Computed values

When the HfN (100)–single-layer h-BN interface is calculated with r2SCAN+rVV10 with HSE06 band edges, the E$_{c}$ − E$_{F}$ at the interface is 0.634 eV and the E$_{F}$ − E$_{v}$ at the interface is 4.987 eV.